{"formula": "clean β-Si3N4(0001) surface", "case": "B atom (in BF2; bonded to 2 F, and to N of the surface) of reacted BF3 (split into BF2 (on N and Si) and F (on Si)), surface coverage 0.67 nm⁻²", "xc": "r²SCAN+rVV10", "remark": "the surface is metastable, as it has a lower form; other products may be lower", "shortest B-F bond distance [angstrom]": 1.30, "longest B-F bond distance [angstrom]": 1.44, "adsorbate–surface B–N bond length [angstrom]": 1.39, "perpendicular height above the outermost heavy atom of the adsorbate-free substrate [angstrom]": 1.0}